Simulation summary

Q: What does r²SCAN+D3(BJ) give for C10H10Cl4N2Pt [C2/m, #12] (at a pressure of 6 GPa)?
A: The longest distance from C to its first shell of neighbours is 1.455 Å and the change in volume is -16.08 %.

Q: What does DFT-r2SCAN give for Hf5N3Tl2 [R-3m, #166]?
A: The volume is 15.7 Å³ per atom.

Q: What does DFT-PBEsol give for BFe5Pb2 [I4/mcm, #140] (remark: doubtful: it relaxed to a cell whose proportions differ from the given one's by over 8%)?
A: The lowest optical phonon at the zone centre (negative if imaginary) is -144.9 cm⁻¹.

Task: estimate the vdW-DF2 result for As2AuCdLa [P3m1, #156].
Answer: energy of formation -0.69 eV per atom

Task: estimate the DFT-r2SCAN result for AsC2Ti3 [P63/mmc, #194] (-3% biaxial strain in (10-10), no Poisson relaxation).
Answer: calculated band gap 0.00 eV

Task: estimate the TASK result for As2B4NP [P-4m2, #115].
Answer: hole mass (harmonic mean over directions) 0.245 m_e and median energy of the optical transitions 7.185 eV

Task: estimate the DFT-HSE06 result for ZnVPO6 [Cm].
Answer: volume 12.0 Å³ per atom

Q: What does DFT-PBEsol give for C3N4Zr7 [R-3m, #166] (uniaxially strained by -1.5% along [11-20], zero transverse strain)?
A: The density of states within about 0.4 eV of the Fermi level is 0.264 states/eV per atom, the energy relative to the unstrained cell is 4.458 meV/atom and the uniaxial stress, positive in tension is -7.617 GPa.